Simulation summary

At the HISS level, WRu12(001) surface (space group Im-3) (10.7 Å film) shows a work function φ of 4.92 eV. According to r2SCAN+rVV10, C54 titanium digermanide(001) surface (space group Fddd) (6.5 Å film) has a work function φ of 4.18 eV. According to HSE06, HfCoAl(10-10) surface (space group P-62m) (5.9 Å film) has a work function φ of 3.49 eV. According to PBEsol, MgFe4Rh5(110) surface (space group P4/mmm) (6.3 Å film) has a work function φ of 4.83 eV. According to PBEsol, Ni2AgSn(100) surface (space group Ama2) (8.8 Å film) has a work function φ of 4.73 eV. According to PBEsol, YScSi(100) surface (space group I4/mmm) (4.2 Å film) has a work function φ of 3.05 eV. At the PBEsol level, HfMn2(10-10) surface (space group P63/mmc) (8.4 Å film) shows a work function φ of 3.80 eV. At the HSE06 level, TiMoAlC(11-20) surface (space group P63mc) (6.0 Å film) shows a work function φ of 3.59 eV. According to PBEsol, In3SnBi(110) surface (space group C2/m) (8.3 Å film) has a work function φ of 3.94 eV. At the r2SCAN level, Rh8Cu(110) surface (space group I4/mmm) (22.6 Å film) shows a work function φ of 5.12 eV. According to PBEsol, the (110) surface of InGaAsSb (space group P4mm) (10.8 Å film) has a work function φ of 4.29 eV. According to r2SCAN+SOC, Hf3IrAu2Al3(10-10) surface (space group P-62m) (17.3 Å film) has a work function φ of 3.68 eV. According to r2SCAN-L, V4Cr(10-11) surface (space group R-3m) (13.8 Å film) has a work function φ of 3.73 eV. At the PBEsol level, a (110)-cut slab of Nb3Au2 (about 10 Å thick, with Ta for the outermost Nb) shows a work function φ of 4.85 eV. At the HSE12s level, Ag4ZnIn2(001) surface (space group C2/m) (14.6 Å film) shows a work function φ of 3.96 eV. According to PBEsol, the (100) surface of MgMnSi (space group P4/nmm) (9.5 Å film) has a work function φ of 4.33 eV.